Calculated properties

NpS (Pm-3m, no. 221)
functional: r2SCAN meta-GGA
net magnetization: 2.47 μ_B/atom